Computed values

Compound & System & Functional & Calculated bandgap (at the transition state) [eV] \\
\hline
wurtzite ZnO with 50% Mg on the cation sublattice & -3% biaxially strained (0001) film, disorder represented by a single Zn$_{24}$Mg$_{24}$O$_{48}$ SQS, concerted polarization flip through the flat-layered hexagonal structure & HSE06 on r²SCAN+rVV10 geometries & 3.67 \\